Calculated properties

* monoclinic Au7Al5 (C2/m), silver substituting for gold (Ag_Au) (next to 4 Al and 9 Au), 1 in 21: PET-OMAD-S (machine-learned potential) substitution energy 0.17 eV
* orthorhombic Pb6S5Se (Pmmm), arsenic substituting for sulfur (As_S) (site 3 of 3), 1 in 10: r2SCAN meta-GGA substitution energy 1.84 eV
* rhombohedral ordered Mg0.5Zn0.5Sc2Ag (R-3m), lead substituting for magnesium (Pb_Mg), 1 in 4: BLYP (remark: doubtful: it includes the strain energy of another functional's geometry) substitution energy -0.62 eV
* tetragonal ZrIr5P (P4/mmm), niobium substituting for zirconium (Nb_Zr), 1 in 4: MACE-MPA-0 (machine-learned potential) substitution energy 0.56 eV
* monoclinic Cd3SeTe2 (Cm), antimony substituting for tellurium (Sb_Te) (site 3 of 4), 1 in 12: HSE06 hybrid DFT substitution energy 2.10 eV
* trigonal ordered InP0.5As0.375Sb0.125 (P3m1), germanium substituting for arsenic (Ge_As) (site 3 of 3), 1 in 9: PET-OMat-S (machine-learned potential) substitution energy 1.07 eV
* monoclinic YPd6Cu6 (C2/m), cadmium substituting for palladium (Cd_Pd) (site 3 of 3), 1 in 12: PET-OMat-S (machine-learned potential) substitution energy 0.07 eV
* trigonal Pt2Al3 (P-3m1), gallium substituting for platinum (Ga_Pt), 1 in 18: r²SCAN+SOC (remark: doubtful: it includes the strain energy of another functional's geometry) substitution energy 2.72 eV
* Ruddlesden-Popper Ba2ZrO4 (I4/mmm), bismuth substituting for barium (Bi_Ba), 1 in 10: SCAN+rVV10 (remark: doubtful: it includes the strain energy of another functional's geometry) substitution energy 5.98 eV
* In4As3Sb (I-42m), P substituting for As (site 2 of 2), 1 in 12: GGA-PBEsol substitution energy 0.07 eV
* monoclinic NbSe2Br2 (C2/m), phosphorus substituting for selenium (P_Se) (site 1 of 2), 1 in 20: r²SCAN+D3(BJ) substitution energy 0.71 eV
* Ta3Nb3AsP5 (P1), Hf substituting for Ta (next to 4 As and 2 P), 1 in 12: r2SCAN meta-GGA substitution energy -0.43 eV